1. monoclinic ZrO2 (#14), Cl substitutional on O paired with a Ga substitutional on Zr, charge +1, spin 1/2, on the O site with 3 Zr at a mean 2.09 Å, about C1 symmetry, nucleus: Zr with 7 O at 2.06 to 2.37 Å, 2.11 Å from the atom with the most spin: HSE06 (remark: this charge is never the stable one) quadrupole coupling eQVzz/h of ⁹¹Zr -33.5 MHz, field-gradient asymmetry η 0.36, net spin on the atom (in its Voronoi cell) -0.007 electrons, net s spin on the atom (in its PAW sphere) -0.002 electrons, net p spin on the atom (in its PAW sphere) -0.001 electrons, net d spin on the atom (in its PAW sphere) -0.006 electrons
2. HfZrO4 (Pc), Si on Hf's site next to interstitial O, polar orthorhombic phase, Hf and Zr in alternate (001) planes, charge -1, spin 1/2, about C1 symmetry, nucleus: Zr with 8 O at 2.10 to 2.39 Å, 2.14 Å from the atom with the most spin: r²SCAN on HSE06 geometries (remark: this charge is never the stable one; the sign means little, as η is near 1) quadrupole coupling eQVzz/h of ⁹¹Zr 36.8 MHz